Calculated properties

1. Ge2Si5C5Sn2 (space group R3m, No. 160), neutral point defect Ge_Sn (site 1 of 2), simulation box of 42 atoms: PBEsol electronic DOS in a window of about ±0.4 eV centered on the Fermi energy 0.146 states/eV per atom
2. SrPd2GaSi (space group P4/nmm, No. 129), point defect In_Si, substituted fraction x = 1/8: rev-vdW-DF2 electronic DOS in a window of about ±0.4 eV centered on the Fermi energy 0.518 states/eV per atom
3. In3S4 (space group Fd-3m, No. 227): LDA electronic DOS in a window of about ±0.4 eV centered on the Fermi energy 0.327 states/eV per atom
4. YB4 (space group P4/mbm, No. 127), point defect Br_B (site 2 of 3), 3.12% Br-doped: PBEsol electronic DOS in a window of about ±0.4 eV centered on the Fermi energy 0.161 states/eV per atom